Computed values

Ti2SeS3 in R-3m; r2SCAN+rVV10; Ti 3d PDOS at E_F (states/eV/Ti atom): 0.11; Se 4p PDOS at E_F (states/eV/Se atom): 0.071; S 3p PDOS at E_F (states/eV/S atom): 0.035
BaRhH3 in C222_1; r2SCAN shifted to the HSE06 gap; n(0): 2.70; ε_∞: 7.29; index of refraction at 589 nm: 2.95; Δn (long-wavelength limit): 0.647; refractive-index anisotropy at 589 nm: 0.700; absorption threshold for vertical transitions at α = 1 μm⁻¹: 1.46 eV
Bi2CuIrO8 in Cmmm; r²SCAN; incompressibility: 146 GPa
LaFeSi in Pnma; r²SCAN; DOS(E_F): 0.53 per eV per atom
CsAgTiCl6 in P312; r2SCAN+rVV10; m_e* (∥ ab): 6.4 m_e; electron mass parallel to the c-axis: 32 m_e
Sc3Bi2Te in Fddd; r2SCAN+rVV10; per-atom electron population of the occupied Te(5s) states: 1.7; Te 5s-band center vs. E_F (occupied states): -12.75 eV; per-atom electron population of the occupied Te(5p) states: 4.7; Te 5p-band center vs. E_F (occupied states): -4.43 eV
CsAgTcCl6 in P-31c; r2SCAN+rVV10 shifted to the HSE06 gap; calculated absorption onset energy minus bandgap: 0.00 eV; absorption threshold for vertical transitions at α = 10 μm⁻¹: 2.73 eV; direct absorption coefficient at 589 nm: 0.00 per μm; ideal solar cell efficiency η (thickness L = 0.5 μm, direct absorption): 7.6 %
Cu2GaAlS4 in I-42m; r²SCAN; per-atom electron population of the occupied S(3p) states: 4.8; occupied S 3p band center relative to the valence band maximum: -4.40 eV
Ta4BTe8 in Pbam; HSE06; calculated bandgap: 0.00 eV
CsK3Mg2Sn2 in Pm; r²SCAN; electron effective mass along b: 0.21 m_e; conduction-band effective mass along the [10−1] axis: 0.45 m_e; electron effective mass along a direction 2° from [101]: 0.97 m_e
Zr3Fe4Ge2Si2 in Immm; r²SCAN; per-atom electron population of the occupied Zr(4d) states: 3.2; Zr 4d-band center vs. E_F (occupied states): -2.52 eV; per-atom electron population of the occupied Fe(3d) states: 6.8; Fe 3d-band center vs. E_F (occupied states): -2.53 eV; per-atom electron population of the occupied Ge(4s) states: 1.3; Ge 4s-band center vs. E_F (occupied states): -9.38 eV
CsMnPuCl6 in P312; r2SCAN+U; Mn quadrupolar coupling constant C_Q (absolute value): 2.43 MHz; highest zero-field quadrupole resonance frequency of the Mn nuclei: 0.672 MHz; main component V_zz of the EFG tensor at Cl: -4.83 ×10²¹ V/m²; η_Q(Cl): 0.55; Cl quadrupolar coupling constant C_Q (absolute value): 9.53 MHz; highest zero-field quadrupole resonance frequency of the Cl nuclei: 5.00 MHz